Computed values

DFT (PBEsol) run on TiTe2 in #205 finished: net magnetization = 0.1 μ_B/atom
AM05 run on CrCoTe2 in #164 finished: net magnetization = 1.1 μ_B/atom